## a (100) superlattice of rutile TiO2 and SnO2, 7 and 1 cation planes in turn, stress-free, space group P2/m, the ideal rutile cell's axes
PBEsol on r2SCAN+rVV10 geometries results
remark: not checked against measurements; the rutile cell can't hold a distortion that may lower it
mean Born effective charge of Ti along a: 5.83 e
mean Born effective charge of Ti along b: 6.18 e
mean Born effective charge of Ti along c: 7.67 e
mean Born effective charge of Sn along a: 6.41 e
mean Born effective charge of Sn along b: 4.93 e
mean Born effective charge of Sn along c: 4.30 e

## rutile TiO2 codoped with 1 In_Ti and 1 F_O per 16 f.u., lowest-energy configuration found, relaxed to zero stress, space group Cm, parent rutile axes with a ≤ b
PBEsol on r2SCAN+rVV10 geometries results
remark: not checked against measurements
mean Born effective charge of Ti along a: 6.05 e
mean Born effective charge of Ti along b: 6.05 e
mean Born effective charge of Ti along c: 7.41 e
mean Born effective charge of In along a: 3.81 e
mean Born effective charge of In along b: 3.81 e
mean Born effective charge of In along c: 4.00 e